compound, space group, system, method, remark, result
aqueous [B(C4H4O6)(OH)] complex, -, "trigonal planar, singlet, ligand bound by 2 alcohol O, protonated at carboxyl O ×2; ligand, in any protonation state: L-tartrate", B3LYP-D4/C-PCM with no outer waters, -, bond length from B to the ligand's alcohol O 1.381 Å; bond length from B to hydroxide 1.348 Å
gaseous bis(cyclopentadienyl)dimethylzirconium (ZrCp2Me2), -, "Zr atom (bonded to 12 C), in the isolated-molecule limit", RPBE ΔSCF on r2SCAN+rVV10 geometries, "its lab check passed, but lacked some of these elements; less sure for a transition metal in a compound", core-level Zr 3d5/2 binding-energy shift (relative to Zr bonded to 4 Cl in gaseous ZrCl4) -3.36 eV
amorphous InGaZnO4, -, "O atom (bonded to 2 In and 2 Zn at 1.99 to 2.20 Å), defect-free, quenched sample 2", LAK on r2SCAN geometries, such values missed their lab check; a learned potential made the glass, quadrupole coupling C_Q of ¹⁷O 2.87 MHz
rutile tin dioxide, "P42/mnm, No. 136", "Mg on the Sn site, charge 0, spin 1, about C2v symmetry, nucleus: Sn with 6 O at 2.01 to 2.08 Å, 4.68 Å from the atom with the most spin, mean of 2 alike", PBEsol on HSE06 geometries, not a gapped ground state in this method, net spin on the atom (in its Voronoi cell) -0.001 electrons
amorphous SiO2 bearing 4.1 OH groups per square nanometer, -, "Si atom (in C4H11O2Si; bonded to 2 O and C, and to O of the surface) of the adsorbed product of the step O-Si(nPr)(OMe)2* + H2O → O-Si(nPr)(OH)(OMe)* + MeOH (earlier: Si(nPr)(OMe)3 binds at O-H and loses OMe as MeOH), adsorbate coverage of 0.69 per nm²", PBEsol ΔSCF on r2SCAN+rVV10 geometries, "not checked against measurements; one small patch, and a learned potential made the glass; the surface is metastable, as it has a lower form; the product may have lower forms", core-level Si 2p3/2 binding-energy shift (relative to Si bonded to 3 O and C in gaseous Si(nPr)(OMe)3) 0.29 eV
reaction Ta(N(CH3)2)* + H* → Ta* + HN(CH3)2* on Al-terminated Al3Ta(110), -, -, r2SCAN+rVV10//rev-vdW-DF2, this method puts whole depositions too far uphill, reaction energy (each species adsorbed separately) 0.54 eV
3C-SiC, F-43m, "Al on Si's site next to B on Si's site, 3C polytype, charge 0, Cs symmetry", RPBE at r2SCAN's lattice, -, mean distance from B to 3 C neighbours (for the defect's B) 1.665 Å
"bare Si(100), with buckled dimers (p(2×2)) versus amorphous Si3N4 with 4.3 NH2 and 4.3 NH per nm²", -, "initial uptake of SnCl4 with no inhibitor, under 10 Pa of precursor", transition-state theory on optB88-vdW//r2SCAN+rVV10 (no better than guessing on published processes), "r2SCAN+rVV10 missed its lab check on sticking probabilities; first steps on ideal surfaces, not a film's selectivity; one patch of a glass that a learned potential made; the slab has a lower form; this approach missed its lab check on selectivity; uptake on bare Si may be too high", log10 of the uptake rate on bare Si over that on Si3N4 (250 °C) 0.0; log10 of the uptake rate on bare Si over that on Si3N4 (400 °C) 0.1; log10 of the uptake rate on bare Si over that on Si3N4 (550 °C) 0.3
the reaction SiHOH* → SiOH* + H* on Si-terminated hexagonal MoSi2(10-11), -, -, optB88-vdW//rev-vdW-DF2, not checked against measurements, reaction energy (each species adsorbed separately) -0.26 eV
reaction cyclo[C(CH2CH3)CH2CH2CHCH]* → EtCpH* + H* on Rh(211), -, EtCpH: 1-ethylcyclopentadiene, r2SCAN+rVV10//rev-vdW-DF2, the same calculation in rev-vdW-DF2 missed its lab check; the slab's lower magnetic state isn't used, activation barrier from the adsorbed reactant 0.18 eV
gas-phase fragmentation of precursor ion Ir(NH2)3⁺ to product ion Ir(NH2)2⁺ and neutral NH2, -, -, ωB97M-V//ωB97X-D3(BJ), not checked against measurements; a ground state's spin is unsure, dissociation energy at 0 K 3.69 eV
gas-phase ion-pair formation e⁻ + ZnMe(OiPr) → Zn(OiPr)⁻ + CH3⁺ + e⁻, -, -, ωB97M-V//ωB97X-D3(BJ), not checked against measurements, thermochemical threshold energy at 0 K 11.25 eV
InGaZnO4 (space group R3m) with 6.25% Ta substitution on the Ga sublattice (7.7×10²⁰ cm⁻³), -, "crystal with separate Ga and Zn layers, neutral dopants in a periodic supercell, undoped r2SCAN lattice parameters, without SOC", LAK on r2SCAN geometries, not checked against measurements, "dopant scattering potential for electrons (rms matrix element times cell volume, between states 0.60 Å⁻¹ apart and 1.09 eV from the band edge) 25 eV Å³"
NHNH* dissociation to NHN* + H* at the (111) surface of molybdenum, -, -, rev-vdW-DF2, -, N-H distance in the transition state (breaking bond) 1.35 Å; magnitude of the transition state's imaginary frequency (rigid slab) 1229 cm-1; net Bader charge on the adsorbate in the transition state -1.21 e; zero-point correction to the forward barrier -0.20 eV
LaCu2, "P6/mmm, No. 191", "(0001) single crystal, in-plane transport perpendicular to [11-20], fully diffuse surface scattering (p = 0)", r2SCAN + a Boltzmann size-effect model, not checked against measurements; its bulk resistivity comes from a calculation that missed its lab check, thin-film resistivity at 295 K (5 nm thick) 22.1 μΩ cm; thin-film resistivity at 295 K (10 nm thick) 19.3 μΩ cm; thin-film resistivity at 295 K (20 nm thick) 17.9 μΩ cm
reaction Ti(N(CH3)2)2Cl2* + H* → Ti(N(CH3)2)Cl2* + HN(CH3)2* on Al-terminated γ-TiAl(110), -, -, optB88-vdW//rev-vdW-DF2, this method puts whole depositions too far uphill, reaction energy (each species adsorbed separately) 0.47 eV
clean Ir(111) surface, -, "etch step HCl(g) → Cl (on 1 Ir) + H (on 1 Ir) (HCl breaking its H-Cl bond), cell area 1.02 nm²", rev-vdW-DF2//r2SCAN+rVV10, not checked against measurements, activation barrier (from the adsorbed state) 0.03 eV; transition-state energy (relative to the separated reactants) -0.19 eV; reverse barrier 0.80 eV; overall barrier (largest rise from any state to a later one) 0.03 eV
c-Ge (Fd-3m) at a substitutional Bi doping level of 3.4×10²⁰ cm⁻³ (atomic fraction 0.781%), -, "regularly spaced neutral dopants, constrained to the pristine r2SCAN cell, no SO coupling, CBM assigned to the L point", LAK on r2SCAN geometries, "not checked against measurements; the mass is rough, as the band is strongly mixed", "band velocity relative to the undoped band's (corrected for the array's band folding, at the Fermi surface) 0.95"
an O vacancy in amorphous In-Zn oxide (In:Zn = 2:1), -, 168-atom sample no. 3, HSE06 hybrid DFT, a learned potential made the glass; not checked against measurements; corrected for the glass's own relaxation; a lower path may be missing, long-range migration barrier from the deepest site (charge +2) 1.21 eV
Sr3Ti2O7 in the Ruddlesden-Popper structure, -, "I4/mmm phase, (001) film, biaxial strain of +0.5%", DFT-LDA, not checked against measurements, strain energy relative to the stress-free cell 7.7 meV per formula unit; mean in-plane stress (positive if tensile) 1.7 GPa
clean W(110) surface, -, "reaction HfCp(OMe)3 → HfC8H12O3* + H* + H* (in which further bonds part too; HfCp(OMe)3 = (cyclopentadienyl)trimethoxohafnium), in-plane cell area 1.13 nm², pressure of the gas 10 Pa", transition-state theory on rev-vdW-DF2//r2SCAN+rVV10, this method missed its lab check on sticking probabilities; other bonds change too; with estimated vibrations, log10 of the reverse rate constant in s⁻¹ (250 °C) -12.3
"CF2 adsorbed on Ge(100)-(2×1), with one H on each dimer atom", -, "coverage 0.78 per nm², intact", r2SCAN+rVV10, "not checked against measurements; at best metastable, as a reacted form is lower in r2SCAN+rVV10", adsorption energy (negative if bound) -0.35 eV
Pd5HgP, P4/mmm, r2SCAN structure, LAK, -, mean Fermi velocity 6.73 ×10⁵ m/s
w-AlN:In with In at 8.33% of cation sites, -, "(0001) film, 0% epitaxial strain, one Al44In4N48 SQS supercell", DFT (PBEsol), the same calculation in r2SCAN+rVV10 missed its lab check, electromechanical coupling kt² 6.7 %